Calculated properties

rev-vdW-DF2 gives O at a subsurface interstitial site of Si-terminated TaSi2(10-12) (areal oxygen concentration 1.0 nm⁻², lowest-energy configuration with the atom in the first 2.15 Å below the surface) a largest displacement of a host atom of 0.95 Å and a strain energy of the host lattice of 1.40 eV.
PBEsol on r2SCAN geometries predicts that Pb_Si at the (110) APB in silicon carbide (SiC) (F-43m, #216) (after a lateral shift from the ideal structure, charge state 0) (remark: not checked against measurements; the reference site may not be converged) has a segregation energy (on the site nearest the fault plane, negative if bound) of -0.329 eV and a segregation energy (on the lowest site near the fault, negative if bound) of -0.312 eV.
DFT-r2SCAN gives monoclinic (P21/c) ZrO2 with Ga on 12.5% of the cation sites and Ta on 12.5% of the cation sites (stress-free, one quasi-random Zr24Ga4Ta4O64 cell) (remark: not checked against measurements) a shortest edge of the pseudocubic cell of 5.102 Å, a middle edge of the pseudocubic cell of 5.121 Å and a longest edge of the pseudocubic cell of 5.340 Å.
RPBE on rescaled r2SCAN geometries predicts that a substrate-free layer, 3.05 nm thick, parallel to the (110) plane of niobium (Nb) (Im-3m, #229) (13 monolayers) (remark: this method missed its lab check on elements' work functions) has a work function of 4.36 eV.